Zr3Ga (Pm-3m, no. 221) by PBEsol -> average volume per atom 19.8 Å³ per atom
orthorhombic NiGe (Pnma), (011) surface by r2SCAN -> O adsorption energy (r2SCAN) 0.62 eV, C adsorption energy (r2SCAN) 3.31 eV, r2SCAN adsorption energy of C relative to that of O 2.69 eV
Ca3NCl3 (P21/m, no. 11) by the study of doping limits (r²SCAN, against HSE06's band edges) -> n-type doping limit below the CBM -0.20 eV, p-type doping limit above the VBM 1.63 eV
orthorhombic perovskite KNbO3 by HSE06 -> calculated electronic band gap 3.61 eV
Ni2HfGe (Fm-3m), (331) surface, no spin by r2SCAN -> surface energy γ 1.63 J/m²
Pd4Cu5Ge (P-1, no. 2) by r2SCAN -> formation energy -0.21 eV/atom
Sr2ZnTeO6 (C2/m, no. 12) by HSE06 -> net magnetization 0.00 μ_B/atom
RuRh4 (I4/m, no. 87) by r2SCAN -> ρ 12.46 g/cm³, E_hull (compound itself excluded from the hull) 19 meV atom⁻¹, cohesive energy per atom 5.60 eV/atom, density of states at the Fermi level 1.22 per eV per atom
cubic SrTiO3 (Pm-3m, no. 221) by r²SCAN+rVV10 -> ρ 5.15 g/cm³, cohesive energy per atom 6.61 eV/atom; vs experiment: density 5.12 g/cm³ (293 K)
(100) RuIn2 surface (P4/mmm, no. 123) by r2SCAN -> surface energy γ 1.15 J/m²
YZr2N3 (P-3m1) by r²SCAN+rVV10 -> shear modulus 161 GPa, Young's modulus 392 GPa
(103) CdZn3Te4 surface (I-42m, no. 121) by r²SCAN+rVV10 -> surface energy γ 0.57 J/m²
(100) Zr11Os4 surface (Fm-3m, no. 225) by r2SCAN -> surface energy γ 1.97 J/m²
(021) TiTe5 surface (Cmcm, no. 63) by r²SCAN+rVV10 -> E_vac − EF 4.62 eV
CrCoGa2 (Fm-3m, no. 225) by r2SCAN -> bulk modulus B 124 GPa
cubic CaMn7O12, neutral oxygen vacancy defect (Vac_{O}) by r2SCAN -> total magnetic moment change ΔM upon vacancy formation 2 μ_B
YB (R-3m) by r2SCAN -> average volume per atom 17.2 Å³ per atom
Ag2Al2Se3S (C2, no. 5) by r²SCAN+rVV10 -> average volume per atom 23.2 Å³ per atom
InAl3P4 (P-43m, no. 215), gold atom occupying an aluminum lattice site (Au_{Al}) by the study of a defect (r²SCAN, against HSE06's band edges) -> defect formation energy at mid-gap under the most favorable growth conditions 1.71 eV
Sc5Se4S (R-3m, no. 166) by r2SCAN -> shear modulus 47 GPa, Young's modulus 121 GPa
FeAl6Ge2 (P-62m, no. 189) by r2SCAN (remark: the magnetic order is undecided) -> largest site-resolved magnetic moment 1.01 μ_B, μ0M 0.00 T, Fermi-level spin polarization magnitude 0.00 %, E(lowest non-FM order) − E(FM) -3 meV per magnetic atom
(011) Co3Ga2Ge2 surface (Immm, no. 71) by r²SCAN+rVV10 -> surface energy γ 1.57 J/m²
Mg2HgCdTe4 (I-42m, no. 121) by r²SCAN+rVV10 -> ρ 5.30 g/cm³, E_hull (compound itself excluded from the hull) 8 meV atom⁻¹, cohesive energy per atom 2.62 eV/atom
AgAu4Sn (C2/m) by r2SCAN -> bulk modulus B 121 GPa
Zn3BeS4 (I-42m) by the study of doping limits (r²SCAN, against HSE06's band edges) -> n-type doping limit below the CBM 0.71 eV, p-type doping limit above the VBM -0.20 eV, lesser of the p-type doping limit above EV and the n-type doping limit below EC -0.20 eV
CuBi (Pmma) by r²SCAN+rVV10 -> net magnetization 0.00 μ_B/atom
Ce3GaC (Pm-3m, no. 221) by r2SCAN -> largest site-resolved magnetic moment 0.68 μ_B, μ0M 0.23 T, Fermi-level spin polarization magnitude 40 %, E(lowest non-FM order) − E(FM) 19 meV per magnetic atom
Al2SiS (I-42d, no. 122) by HSE06+D3 -> net magnetization 0.00 μ_B/atom
(0001) InSbTe3 surface (R3m, no. 160) by r²SCAN+rVV10 -> surface energy γ 0.17 J/m²
Sr5Si2N6 (P212121, no. 19), sodium atom occupying a strontium lattice site (Na_{Sr}) by r²SCAN, against HSE06's band edges -> energy separation between the deepest defect level and the nearest band edge 0.66 eV, depth of the impurity acceptor level above the top of the valence band 0.66 eV
Li2MnBr6 (R-3, no. 148) by r²SCAN+rVV10 -> largest site-resolved magnetic moment 3.18 μ_B, μ0M 0.16 T, E(lowest non-FM order) − E(FM) 3 meV per magnetic atom
Ni4FeS4 (I-42m) by r2SCAN -> net magnetization 0.01 μ_B/atom